ZnCdGa4O8 (C2/m), sheared by +1.2% between the [001] and [010] axes by DFT (PBEsol) (remark: doubtful) => static dielectric constant κ 13.3
MgHgS2 (R3m) by N12 (remark: doubtful) => static dielectric constant κ 11.7
Ca4O3F2 (C2/m) by DFT (PBEsol) => static dielectric constant κ 9.9
BeCdGeS3O (P1), -2% isotropic strain within the (010) plane by r2SCAN meta-GGA => static dielectric constant κ 9.5